First-principles data

When tetragonal Cs3NiCl7 [P4/mbm] is calculated with r²SCAN+U+rVV10, the field gradient Vzz (Ni) is -2.52 ×10²¹ V/m², the field gradient's asymmetry (Ni) is 0.04, the quadrupole coupling size (Ni) is 9.87 MHz and the highest NQR line (Ni) is 4.94 MHz.
We ran r²SCAN+rVV10 on trigonal PbPaUS6 [P-31c] and found that its field gradient Vzz (Pb) is -0.084 ×10²¹ V/m², its field gradient's asymmetry (Pb) is 0.00, its field gradient Vzz (S) is 2.81 ×10²¹ V/m², its field gradient's asymmetry (S) is 0.26, its quadrupole coupling size (S) is 4.72 MHz and its highest NQR line (S) is 2.39 MHz.
We ran r²SCAN+rVV10 on monoclinic RbSrPS4 [P2_1/m] and found that its field gradient Vzz (Rb) is -2.69 ×10²¹ V/m², its field gradient's asymmetry (Rb) is 0.88, its quadrupole coupling size (Rb) is 8.67 MHz, its highest NQR line (Rb) is 4.86 MHz, its field gradient Vzz (Sr) is -3.79 ×10²¹ V/m² and its field gradient's asymmetry (Sr) is 0.53.
We ran r²SCAN+U on Mg14NiMnO16 [Pmmm] and found that its field gradient Vzz (Ni) is -3.22 ×10²¹ V/m², its field gradient's asymmetry (Ni) is 0.12, its quadrupole coupling size (Ni) is 12.6 MHz, its highest NQR line (Ni) is 6.32 MHz, its field gradient Vzz (Mn) is -2.06 ×10²¹ V/m² and its field gradient's asymmetry (Mn) is 0.47.